Task: estimate the PBEsol+U result for Ca2TiMnO6 (#225) (remark: not the ground state).
Answer: largest atomic spin magnetic moment 2.868 Bohr magnetons